{"compound": "a-In–Ga–Zn–O with cation ratio In:Ga:Zn = 3:1:1", "system": "O atom (bonded to 2 In and 1 Ga at 1.83 to 2.19 Å), defect-free quenched configuration #5", "method": "r²SCAN", "remark": "such values missed their lab check; a learned potential made the glass", "¹⁷O quadrupole coupling constant (C_Q) [MHz]": 4.86, "quadrupolar asymmetry": 0.14}
{"compound": "a-In2O3", "system": "O atom (bonded to 4 In; 3.82 Å from the defect) at interstitial H (charge -1; as a hydroxyl; nearest metals In at 2.6 Å, In at 2.7 Å, In at 2.7 Å, In at 2.9 Å and In at 2.9 Å)", "method": "r²SCAN", "remark": "such values missed their lab check; a learned potential made the glass; metals trap two of the electrons, and in HSE06 such forms are almost never as stable as charge +1; includes a lasting rearrangement of the glass", "¹⁷O quadrupole coupling constant (C_Q) [MHz]": -1.32, "quadrupolar asymmetry": 0.79}
{"compound": "underdense amorphous InGaZnO4 of density 5.24 g/cm³", "system": "O atom (bonded to 2 In and 1 Zn; 2.62 Å from the defect) at interstitial H (charge -1; as a hydroxyl; nearest metals Zn at 2.5 Å, Zn at 2.6 Å, In at 2.8 Å, Ga at 2.9 Å and Zn at 3.1 Å)", "method": "HSE06 on r2SCAN geometries", "remark": "such values missed their lab check; a learned potential made the glass; the structure isn't a minimum in HSE06; metals trap two of the electrons, and in HSE06 such forms are almost never as stable as charge +1", "¹⁷O quadrupole coupling constant (C_Q) [MHz]": 4.99}
{"compound": "a-In–Ga–Zn–O with cation ratio In:Ga:Zn = 1:4:1", "system": "O atom (bonded to 1 In and 2 Ga; 3.85 Å from the defect) at an O vacancy (charge +2; the missing O was bonded to 2 Ga and 1 Zn; nearest metals Ga at 1.9 Å, Zn at 2.1 Å, Ga at 2.6 Å, Ga at 3.4 Å and Ga at 3.4 Å)", "method": "r²SCAN", "remark": "such values missed their lab check; a learned potential made the glass; includes a lasting rearrangement of the glass", "¹⁷O quadrupole coupling constant (C_Q) [MHz]": 4.83, "quadrupolar asymmetry": 0.47}